Calculated properties

## a-InGaZnO₄ model prepared by cooling at 270 K/ps, O atom (bonded to 2 In and 2 Zn; 3.83 Å from the defect) at interstitial H (charge -1; as a hydroxyl; nearest metals Zn at 2.4 Å, Zn at 2.4 Å, In at 2.5 Å, Ga at 2.6 Å and In at 2.6 Å)
HSE06 on r2SCAN geometries results
remark: such values missed their lab check; a learned potential made the glass; metals trap two of the electrons, and in HSE06 such forms are almost never as stable as charge +1
¹⁷O QCC (C_Q): 2.98 MHz